Computed values

Formula	Symmetry	System	Functional	Result
CeYb3S6	P2_1/m	(001) surface, Yb-terminated, with S beneath and, on the other side, S-terminated, with S and Ce beneath	r2SCAN+rVV10	γ_avg 0.83 J m⁻²; mean tensile surface stress τ (in-plane average) -0.2 N/m
Ca2CrVO7	Cm	(20-1) surface, O-terminated, with 2 O beneath and, on the other side, terminated by 2 O, with O beneath	r2SCAN+U	γ_avg 0.56 J m⁻²; occupied surface-state level above the bulk VBM 0.29 eV; mean tensile surface stress τ (in-plane average) 0.5 N/m
YScZnGa	F-43m	(111) surface, terminated by half a layer of Zn, with Y beneath and, on the other side, terminated by half a layer of Zn, with Sc beneath	r2SCAN	γ_avg 1.34 J m⁻²; mean tensile surface stress τ (in-plane average) 1.5 N/m
Ti4ZnGa3	Fmmm	(001) surface, terminated by 2 Ti, with 2 Ga beneath and, on the other side, ZnGa-terminated, with 2 Ti beneath	r2SCAN	γ_avg 2.12 J m⁻²; mean tensile surface stress τ (in-plane average) 1.1 N/m
SmCoIn5	P4/mmm	(001) surface, terminated by 2 In, with Co beneath and, on the other side, SmIn-terminated, with 2 In beneath	r2SCAN	γ_avg 0.91 J m⁻²; mean tensile surface stress τ (in-plane average) 1.5 N/m
ordered Hf0.375Zr0.625N	R-3m	(01-12) surface, HfZr3N4-terminated, with Hf2Zr2N4 beneath and, on the other side, Hf2Zr2N4-terminated, with HfZr3N4 beneath	r2SCAN	γ_avg 1.62 J m⁻²; mean tensile surface stress τ (in-plane average) 3.5 N/m
C3H12Li2N6O7S	C2/c	(100) surface, ending in H over O and, on the other side, ending in H over HON	r2SCAN+rVV10	γ_avg 0.35 J m⁻²; occupied surface-state level above the bulk VBM 0.12 eV; mean tensile surface stress τ (in-plane average) -0.1 N/m
Ti(CO3)2	P21/c	(001) surface, ending in half a plane of O over C and, on the other side, ending in half a plane of O over Ti	r2SCAN	γ_avg 0.50 J m⁻²; occupied surface-state level above the bulk VBM 0.66 eV; mean tensile surface stress τ (in-plane average) -0.2 N/m
Co4Pt5	I4/mmm	(100) surface, terminated by 3 Pt, with Co2Pt beneath and, on the other side, Co2Pt-terminated, with Co2Pt beneath	r2SCAN	γ_avg 2.11 J m⁻²; mean tensile surface stress τ (in-plane average) 2.1 N/m
Sr2DyCu2GaO7	Ima2	(310) surface, Cu-terminated, with Ga beneath and, on the other side, Cu-terminated, with SrO2 beneath	r2SCAN	γ_avg 1.32 J m⁻²; mean tensile surface stress τ (in-plane average) 0.1 N/m
Zr6O11	Pmm2	(010) surface, Zr3O5-terminated, with Zr3O6 beneath and, on the other side, Zr3O6-terminated, with Zr3O5 beneath	r2SCAN	γ_avg 1.41 J m⁻²; occupied surface-state level above the bulk VBM 0.20 eV; mean tensile surface stress τ (in-plane average) 1.7 N/m
D022 TaPd3	-	(101) surface, Pd-terminated, with Ta beneath and, on the other side, Pd-terminated, with Pd and Ta beneath	r2SCAN	γ_avg 2.37 J m⁻²; mean tensile surface stress τ (in-plane average) 2.8 N/m